{"formula": "F at the Σ3(112)[11̄0] symmetric tilt GB in fcc Cu", "case": "substituted for Cu, areal solute concentration 1.6 atoms/nm²", "xc": "r2SCAN", "minimum F-Cu internuclear distance [Å]": 2.15, "Bader charge of the F solute [e]": -0.77, "grain boundary expansion relative to the clean boundary, measured along the boundary normal [Å]": 0.07}